DFT results

Crystal, Space group, Functional, Result
ScPtGa2, Cmcm, r2SCAN, elastic constant (C11) 220 GPa; elastic constant (C12) 86.6 GPa; elastic constant (C13) 123 GPa; elastic constant (C22) 234 GPa; elastic constant (C23) 79.6 GPa; elastic constant (C33) 159 GPa
Ga2Se2S, Cc, r2SCAN, elastic constant (C46) -0.9 GPa
Rb4(O2)3, Fdd2, r2SCAN, elastic constant (C11) 30.7 GPa; elastic constant (C12) 20.7 GPa; elastic constant (C13) 23.6 GPa; elastic constant (C22) 36.1 GPa; elastic constant (C23) 24.8 GPa; elastic constant (C33) 36.9 GPa
Cs2HgF4, I4/mmm, r2SCAN, elastic constant (C11) 55.6 GPa; elastic constant (C12) 15.8 GPa; elastic constant (C13) 25.9 GPa; elastic constant (C33) 62.8 GPa; elastic constant (C44) 7.4 GPa; elastic constant (C66) 9.5 GPa